largely disordered NiTa on amorphous HfO2 with 7 O/nm² between them by r2SCAN with HSE06 band edges (remark: a learned potential made the glass; doubtful) -> hole barrier 3.896 eV
crystalline ZrC on amorphous Al2O3 with 7 O/nm² between them by r2SCAN with HSE06 band edges (remark: a learned potential made the glass; doubtful) -> hole barrier 4.277 eV
crystalline V3Ti on amorphous ZrO2 with 2 O/nm² between them by r2SCAN with HSE06 band edges (remark: a learned potential made the glass; doubtful) -> hole barrier 4.181 eV
crystalline Cr₃Be/amorphous Al₂O₃ by r2SCAN with HSE06 band edges (remark: a learned potential made the glass; doubtful) -> hole barrier 3.998 eV